Calculated properties

| formula | symmetry | functional | remark | ΔEf [eV per atom] |
|---|---|---|---|---|
| Al1 Mo2 Ni1 | Cmmm, orthorhombic | RPA@PBEsol | doubtful: it includes the strain energy of another functional's geometry | -0.04 |
| BaInGe | P3m1 | BLYP | doubtful: it includes the strain energy of another functional's geometry | -0.48 |
| Au1 In2 Sb1 Sn2 | R3̄m, rhombohedral | DFT (PBEsol) | - | -0.05 |
| Ag1 Au1 K6 O2 | P6̄m2, hexagonal | WC | doubtful: it includes the strain energy of another functional's geometry | -0.59 |
| TaAu | P4/mmm | WC | - | -0.05 |
| Ba1 Bi1 O6 Pd1 | P312, trigonal | hybrid DFT (HSE06) | - | -0.92 |
| MgV2I6 | C2/m | r²SCAN+D3(BJ) | - | -1.21 |
| Ir1 Mn1 Sn1 Ti1 | F4̄3m, cubic | RPA@r²SCAN | - | -0.49 |
| Ag1 Hg2 In1 Se3 Te1 | Cm, monoclinic | DFT (PBEsol) | - | -0.26 |
| As1 Cs1 Zn1 | P6̄m2, hexagonal | DFT (r2SCAN) | - | -0.57 |
| ordered Rb₀.₅Na₀.₅AgSeTe₂ | C2, monoclinic | WC | doubtful: it includes the strain energy of another functional's geometry | -0.28 |
| In3 Ni2 Zr1 | P6/mmm, hexagonal | DFT (LDA) | - | -0.07 |
| Hg5 Se5 Sn1 Te1 | P3m1, trigonal | PET-OMat-S (machine-learned potential) | - | -0.10 |
| Ge7 Si4 Sn1 | P3m1, trigonal | hybrid DFT (HSE06) | - | 0.08 |
| ordered Mo₀.₇₅W₀.₂₅Se₃ | R3̄, rhombohedral | DFT (PBEsol) | - | -0.29 |
| Al1 Co3 Ga1 Sr1 | P6₃/mmc, hexagonal | vdW-DF | doubtful: it includes the strain energy of another functional's geometry | -0.16 |